DFT results

Formula; Case; Functional; Remark; Result
monolayer of SnS-type SiS containing an uncharged 180° domain wall; initial guess with the wall lying between two rows, two walls every 10 cells; PBEsol; "not checked against measurements; the wall may be at a saddle, and functionals differ widely"; "wall line energy γDW (negative values indicate a preference for stripes) 193.18 meV/Å; DW thickness via the steepest gradient between neighbouring rows 4.4 Å; peak polar displacement between the walls normalised to that of the uniformly polarised layer 1.01"
uncharged 180° domain wall in an SnS-type monolayer of Ge2STe (Ge and S above, Ge and Te below); 6-cell periodic supercell containing two walls, started on an upper-metal row; r²SCAN+rVV10; "not checked against measurements; the wall may be at a saddle, and functionals differ widely"; "wall line energy γDW (negative values indicate a preference for stripes) 156.90 meV/Å; peak polar displacement between the walls normalised to that of the uniformly polarised layer 1.04"
an uncharged 180° domain wall in a CuInP2S6-type monolayer of CuGaP2S6; started between two rows of mobile ions, two walls per 2 cells; LDA; "not checked against measurements; the wall may be at a saddle, and functionals differ widely"; "wall line energy γDW (negative values indicate a preference for stripes) -6.99 meV/Å; peak polar displacement between the walls normalised to that of the uniformly polarised layer 1.01"
uncharged 180° domain wall in a CuInP2S6-type monolayer of CuInP2Se6; at +2% biaxial strain, started between two rows of mobile ions, two walls per 2 cells; PBEsol; "not checked against measurements; the wall may be at a saddle, and functionals differ widely"; "wall line energy γDW (negative values indicate a preference for stripes) -3.02 meV/Å; peak polar displacement between the walls normalised to that of the uniformly polarised layer 1.02"
monolayer of NbOI2-type NbOCl2 containing an uncharged 180° domain wall; at +4% strain along the metal-oxygen chain axis with the other axis held, started within a pair of chains, two walls per 2 cells; LDA; "not checked against measurements; the wall may be at a saddle, and functionals differ widely"; "wall line energy γDW (negative values indicate a preference for stripes) 1.56 meV/Å; peak polar displacement between the walls normalised to that of the uniformly polarised layer 0.99"